Simulation summary

According to DFT-HSE06, the titanium sulfide Ti2S3 [No. 148] (ε_[11-20] = +3%, uniaxial) has a calculated band gap of 0.00 eV.
According to DFT-r2SCAN, Ni7Pd2 intermetallic [No. 189] has a heat of formation of 0.13 eV per atom.